* heavily doped GaSb (F-43m) with 1.56% substitution of Sb by C ([C] = 2.7×10²⁰ cm⁻³), periodically repeated neutral impurity, at the pure host's r2SCAN+rVV10 lattice constants, SOC not included: r²SCAN (remark: the same calculation in HSE06 missed its lab check) rise of the absorption edge (undoped host with as many holes in rigid bands) 0.307 eV, optical effective mass (undoped host with as many holes in rigid bands) 0.304 m_e, unscreened plasma energy (undoped host with as many holes in rigid bands) 1.12 eV
* Zn₂SnO₄ (P₄₁₂₂) with In replacing 12.5% of the Zn atoms, i.e. 3.1×10²¹ In atoms per cm³, dopants: neutral and periodic, site neighbors: 4 O, lattice: undoped r2SCAN, site symmetry: 2, SOC: off: LAK on r2SCAN geometries (remark: the same calculation in HSE06 missed its lab check; another form is close in energy, and other methods may prefer it) rise of the absorption edge (undoped host with as many electrons in rigid bands) 1.902 eV, optical effective mass (undoped host with as many electrons in rigid bands) 0.575 m_e, unscreened plasma energy (undoped host with as many electrons in rigid bands) 2.72 eV
* InSb (F-43m) with Hg on 3.12% of the In sites (4.5×10²⁰ cm⁻³), periodic array of neutral dopants, at the undoped r2SCAN+rVV10 lattice, no spin-orbit coupling: LAK on r2SCAN geometries (remark: the same calculation in HSE06 missed its lab check) rise of the absorption edge (undoped host with as many holes in rigid bands) 0.399 eV, optical effective mass (undoped host with as many holes in rigid bands) 0.380 m_e, unscreened plasma energy (undoped host with as many holes in rigid bands) 1.28 eV
* c-Ge (Fd-3m) at a substitutional V doping level of 6.8×10²⁰ cm⁻³ (atomic fraction 1.56%), periodically repeated neutral dopants, lattice constants fixed at the undoped r2SCAN values, no SOC, L-point conduction band edge: r²SCAN (remark: the same calculation in HSE06 missed its lab check) rise of the absorption edge (undoped host with as many holes in jellium) 0.634 eV, optical effective mass (undoped host with as many holes in jellium) 0.288 m_e, unscreened plasma energy (undoped host with as many holes in jellium) 1.81 eV
* GaSb (F-43m) with Sn on 6.25% of the Ga sites (1.1×10²¹ cm⁻³), periodic array of neutral dopants, at the undoped r2SCAN+rVV10 lattice, no spin-orbit coupling: LAK on r2SCAN geometries (remark: the same calculation in HSE06 missed its lab check) rise of the absorption edge (undoped host with as many electrons in rigid bands) 0.619 eV, optical effective mass (undoped host with as many electrons in rigid bands) 0.212 m_e, unscreened plasma energy (undoped host with as many electrons in rigid bands) 2.68 eV
* MoTe₂ (2H polytype, P63/mmc) containing 5.4×10²⁰ Ta atoms per cm³ on 4.17% of its Mo lattice sites, ordered uncharged dopants in a bulk layered crystal, r2SCAN+rVV10-optimized lattice of the undoped material, spin-orbit effects ignored: TASK on r2SCAN+rVV10 geometries (remark: the same calculation in HSE06 missed its lab check) rise of the absorption edge (undoped host with as many holes in rigid bands) 0.100 eV, optical effective mass (undoped host with as many holes in rigid bands) 1.13 m_e, unscreened plasma energy (undoped host with as many holes in rigid bands) 0.813 eV
* InGaZnO4 (R3m) with Hf on 4% of the In sites (4.9×10²⁰ cm⁻³), crystal with Ga and Zn in separate layers, periodic array of neutral dopants, at the undoped r2SCAN lattice, site symmetry 3m, no spin-orbit coupling: LAK on r2SCAN geometries (remark: the same calculation in HSE06 missed its lab check; another form is close in energy, and other methods may prefer it) rise of the absorption edge (undoped host with as many electrons in rigid bands) 0.766 eV, optical effective mass (undoped host with as many electrons in rigid bands) 0.359 m_e, unscreened plasma energy (undoped host with as many electrons in rigid bands) 1.37 eV
* ZnO (space group P63mc) doped with 1.2×10²¹ cm⁻³ Bi (2.78% of the Zn sublattice), neutral dopants in a periodic supercell, undoped r2SCAN lattice parameters, without SOC: LAK on r2SCAN geometries (remark: the same calculation in HSE06 missed its lab check) rise of the absorption edge (undoped host with as many electrons in rigid bands) 1.319 eV, optical effective mass (undoped host with as many electrons in rigid bands) 0.469 m_e, unscreened plasma energy (undoped host with as many electrons in rigid bands) 1.86 eV